{"compound": "chlorine-covered α-cristobalite SiO₂(101) at 4.9 Cl atoms/nm²", "system": "etch step (*O)2SiCl2 + Cl2(g) → (*O)SiCl3 + *OCl (Cl2 breaking the Si-O back bond; once the site has reacted with 1 HCl), 1.63 nm² cell", "method": "transition-state theory on HSE06-D3(BJ)//r2SCAN+rVV10 with a CCSD(T) cluster correction", "remark": "r2SCAN+rVV10 missed its lab check on barriers; a lower path may exist", "base-10 logarithm of the reaction rate in s⁻¹ per unoccupied site, starting from the gaseous reactant at 1 Torr and 25 °C": -48.3, "base-10 logarithm of the reaction rate in s⁻¹ per unoccupied site, starting from the gaseous reactant at 1 Torr and 250 °C": -26.8, "base-10 logarithm of the reaction rate in s⁻¹ per unoccupied site, starting from the gaseous reactant at 1 Torr and 600 °C": -15.1, "base-10 logarithm of the first-order rate constant in s⁻¹ for reaction of the adsorbed reactant at 25 °C": -42.6, "base-10 logarithm of the first-order rate constant in s⁻¹ for reaction of the adsorbed reactant at 250 °C": -19.4, "base-10 logarithm of the first-order rate constant in s⁻¹ for reaction of the adsorbed reactant at 600 °C": -7.1}